Simulation summary

Crystal, Space group, System, Functional, Density of electronic states g(E) within roughly 0.4 eV on either side of the Fermi level [states/eV per atom]
cobalt copper silicide (Co₂CuSi₂), #127, "silicon-site tin (Sn_Si), 1/12 substitution", DFT-PBEsol, 0.362
palladium nickel indium antimonide (PdNi₂InSb), #156, "neutral nickel on the palladium site (Ni_Pd), 30-site supercell", DFT-r2SCAN, 0.521